First-principles data

* PaCl4(001) surface [#141], 7.5 Å slab: DFT-PBEsol mean nearest-neighbour distance 2.628 Å, slab thickness between the outermost nuclei 6.230 Å, shortest interatomic contact 2.504 Å
* Th2NSbO, (100)-cut slab, ~10 Å thick, outermost Th replaced by Ce: DFT-PBEsol mean nearest-neighbour distance 2.446 Å, thickness t measured between outermost atomic centres 7.914 Å, nearest-neighbor distance between a substituted site and the rest of the film 2.143 Å
* LiSnAs [R-3m], (10-11) surface, 10.8 Å film: DFT-PBEsol mean nearest-neighbour distance 2.644 Å, slab thickness between the outermost nuclei 9.245 Å, shortest interatomic contact 2.580 Å
* Fe2NiAs(100) surface [#82], 9.1 Å slab: DFT-PBEsol mean nearest-neighbour distance 2.327 Å, slab thickness between the outermost nuclei 9.344 Å, shortest interatomic contact 2.251 Å
* NiCu3Al3(11-20) surface [#160], 5.4 Å slab: DFT-r2SCAN mean nearest-neighbour distance 2.420 Å, slab thickness between the outermost nuclei 4.093 Å, shortest interatomic contact 2.328 Å
* MoSi2-type OsAl2(101) surface, 8.9 Å slab: DFT-r2SCAN mean nearest-neighbour distance 2.553 Å, slab thickness between the outermost nuclei 7.729 Å, shortest interatomic contact 2.532 Å
* Ta7Cr6(10-11) surface [#166], 8.4 Å slab: DFT-r2SCAN mean nearest-neighbour distance 2.484 Å, slab thickness between the outermost nuclei 7.495 Å, shortest interatomic contact 1.893 Å
* Ga2I3(110) surface [#14], 10.2 Å slab: DFT-PBEsol mean nearest-neighbour distance 2.696 Å, slab thickness between the outermost nuclei 9.928 Å, shortest interatomic contact 2.400 Å
* CoNi2(0001) surface [#164], 6.0 Å slab: DFT-PBEsol mean nearest-neighbour distance 2.425 Å, slab thickness between the outermost nuclei 3.938 Å, shortest interatomic contact 2.425 Å
* InAlAsSb(11-20) surface [#160], 10.8 Å slab: DFT-HSE06 mean nearest-neighbour distance 2.602 Å, slab thickness between the outermost nuclei 9.883 Å, shortest interatomic contact 2.456 Å
* ScPdSi(11-20) surface [#187], 8.4 Å slab: DFT-r2SCAN mean nearest-neighbour distance 2.545 Å, slab thickness between the outermost nuclei 6.479 Å, shortest interatomic contact 2.407 Å
* PdNi4Cu4(001) surface [#139], 7.1 Å slab: DFT-r2SCAN mean nearest-neighbour distance 2.426 Å, slab thickness between the outermost nuclei 5.593 Å, shortest interatomic contact 2.362 Å